Simulation summary

[RPBE at r2SCAN's lattice] diamond cubic Si [Fd-3m], C on Si's site next to interstitial N, charge -1, Cs symmetry: average N–Si bond length (2 bonds of the defect N, 64-site supercell, single k-point) = 1.653 Å, average C–Si bond length (4 bonds of the defect C, 64-site supercell, single k-point) = 1.991 Å
[r2SCAN] alpha-quartz SiO2 [P3221], N on O's site next to interstitial F, charge -1, C1 symmetry: mean N–Si distance (defect N to 2 Si neighbours) = 1.713 Å, bond length r(F–Si) in the defect centre = 1.729 Å, net μ_spin = 1 μ_B